DFT results

Calculations on a Si vacancy near the interface of nitrided SiO₂ on the polar faces of 4H-SiC (3.2 Å into the 4H-SiC from interface 1, the Si face, (0001), of 4H-SiC against nitrided SiO2, at a site bonded to 4 C) with HISS (remark: one site in one model; a metastable level in HSE06; the defect moves or rebonds away from this site; a broken-symmetry spin state; the same calculation in HSE06 missed its lab check) yield a (0/-1) charge transition level above the VBM of 4H-SiC of 2.20 eV.